Computed values

* As2Te3(201) [C2/m]/InP(110) [F-43m]: r2SCAN+rVV10 work of separation 0.307 J/m², shortest distance across 3.01 Å, interface dipole -0.482 eV
* I4/mmm BaO2(110) on Pnnm OsSb2(010): r2SCAN+rVV10 with HSE06 band edges valence offset (film less substrate) -0.474 eV, conduction offset (film less substrate) 2.50 eV
* KTaO3/KTa0.5Nb0.5O3 on NdScO3(001): a dielectric-dependent hybrid with spin–orbit coupling (remark: this method failed a lab check: barrier for electrons) electron barrier from the first layer into the second -0.369 eV
* P63/mmc TlInS2(0001) on I41/a SrZnF4(112): r2SCAN+rVV10 work of separation 0.203 J/m², shortest distance across 2.86 Å, interface dipole 0.837 eV
* Pb(110) [Fm-3m] contact to TeO3(01-12) [R-3c]: r2SCAN+rVV10 with HSE06 band edges (remark: this method failed a lab check: a barrier's change between two metals on one substrate) electron barrier 0.0285 eV, hole barrier 3.12 eV
* gupeiite (Fe3Si), (331) slab: DFT-r2SCAN surface energy 2.30 J/m2
* YbPd(110) [Pm-3m]/Mo3Ge(110) [Pm-3n]: r2SCAN+rVV10 work of separation 3.15 J/m², shortest distance across 2.59 Å, contact potential -0.657 eV
* Zr2Se [P63/mmc]: DFT-r2SCAN mass that the first step takes up as Mg 9.3 %